We ran r²SCAN on orthorhombic Na<sub>7</sub>(HPO<sub>4</sub>)<sub>2</sub>(PO<sub>4</sub>) [Pmn2<sub>1</sub>] and found that its formation energy per atom is -2.20 eV per atom. We ran r²SCAN on Ca3PbSn2 [P4/mmm] and found that its cell volume per atom is 28.3 A^3/atom. We ran r²SCAN on tetragonal La<sub>3</sub>Ni<sub>4</sub>As<sub>4</sub>O<sub>2</sub> [I4/mmm] and found that its formation energy per atom is -1.60 eV per atom. When rhombohedral CsPbF<sub>3</sub> is calculated with r2SCAN+rVV10, the pressure coefficient of the mean refractive index is 13.41 10⁻³ per GPa, the maximum acousto-optic figure of merit M<sub>2</sub> for longitudinal waves is 9.70 10⁻¹⁵ s³/kg and the maximum Brillouin figure of merit n⁷p²/(ρv) is 151.9 10⁻⁹ m² s/kg.